At the r²SCAN level, a Ga atom (neighbours O at 1.87, 1.89 and 1.93 Å; nearest metal Ga at 2.98 Å; 3.31 Å from the defect) with the most spin in its sphere at an O vacancy holding one H (charge 0; as H on metal; the missing O was bonded to 2 Ga and 1 Zn; nearest metals Ga at 1.8 Å, Ga at 1.9 Å, Zn at 3.3 Å, Ga at 3.3 Å and Ga at 3.3 Å) in amorphous Ga-Zn oxide (Ga:Zn = 2:1) (remark: not checked against measurements; a learned potential made the glass; the structure isn't a minimum in HSE06; it may ionize in a larger cell; this method's Ga and In couplings were 30 to 70% too small in two measured radicals; the isotropic part lacks core polarization; this form is never the stable one in HSE06) shows a ⁶⁹Ga isotropic hyperfine coupling constant of 3154 MHz, a smallest-magnitude principal value of the ⁶⁹Ga hyperfine tensor of 3091 MHz, a principal value of A(⁶⁹Ga) with the second-largest magnitude of 3091 MHz and a ⁶⁹Ga hyperfine principal value (largest in magnitude) of 3280 MHz.